Compound  Case  Method  Remark  IR int. loss (normalized per cell, height-matched single line) [km/mol]
Q³ α-cristobalite SiO2(101) surface (4.9 SiOH nm⁻²)  loss peak (mostly the Si-O stretch of O bonded to Ge and Si; the higher in wavenumber of 2 such) in the infrared difference spectrum (after less before, reacting groups only, field normal to the surface, 20 cm-1 line width) of the step Ge-O-H* + HfCl4 → Ge-O-HfCl3* + HCl (earlier: GeCl4 binds at O-H and loses Cl as HCl, then H2O replaces the grafted group's Cl with OH, releasing HCl (three times)), cell area 1.6 nm²  r²SCAN+rVV10  not checked against measurements; the product may have lower forms  280